threefold-coordinated Si atom bonded to two Ge and one Si close to the interface between a HfO2/SiO2 bilayer and Si0.75Ge0.25(001) epitaxially strained to Si, 0.6 Å into the Si0.75Ge0.25 from interface 4, the lower (001) face of Si0.75Ge0.25 against SiO2, total charge +1, reaction: Si-H + H in a bond of the channel → bare Si + H2; HSE (remark: one path at one site in one model; an end point may not be fully relaxed; the path dips below its end; this method missed its lab check); final-state energy relative to the isolated neutral dangling bond, gas-phase H2 and a hole at the Si0.75Ge0.25 VBM: 0.54 eV